Cr₆Co₃NiSi₂C₂ (space group Pmm2, orthorhombic) was studied in r²SCAN, where its mass density equals 6.67 g/cm3, its E_hull (compound itself excluded from the hull) equals 179 meV per atom, its cohesive energy equals 4.61 eV per atom and its DOS at E_F equals 0.52 per eV per atom.
Mn₂GeTe₄ (space group P4̄m2, tetragonal) was studied in r2SCAN+rVV10, where its mass density equals 5.44 g/cm3, its E_hull (compound itself excluded from the hull) equals 65 meV per atom and its cohesive energy equals 3.29 eV per atom.
Within r2SCAN+rVV10, GeSeS (space group Cc) is found to have a mass density of 4.03 g/cm3, an E_hull (compound itself excluded from the hull) of 4 meV per atom and a cohesive energy of 3.63 eV per atom. When GeSeS (β) is measured, the density is 3.6 g/cm³ (phase obtained by shock compression).
Within r2SCAN+rVV10, Pt₂GaSe₅F (space group P1̄, triclinic) is found to have a mass density of 7.89 g/cm3, an E_hull (compound itself excluded from the hull) of 36 meV per atom and a cohesive energy of 4.12 eV per atom.
K₂CuBi (space group Cmcm, orthorhombic) was studied in r²SCAN, where its mass density equals 4.27 g/cm3, its E_hull (compound itself excluded from the hull) equals 71 meV per atom and its cohesive energy equals 2.28 eV per atom.
Mg2NiTi5N8 (space group C2/m) was studied in r²SCAN, where its mass density equals 4.73 g/cm3, its E_hull (compound itself excluded from the hull) equals 42 meV per atom, its cohesive energy equals 5.85 eV per atom and its DOS at E_F equals 0.19 per eV per atom.
Re₅Tc₄Ge (space group Amm2, orthorhombic) was studied in r²SCAN, where its mass density equals 16.07 g/cm3, its cohesive energy equals 6.68 eV per atom and its DOS at E_F equals 0.60 per eV per atom.
Within r²SCAN, LaGa₃N₄ (space group Pbca, orthorhombic) (non-spin-polarized) is found to have a mass density of 5.97 g/cm3 and a cohesive energy of 4.68 eV per atom.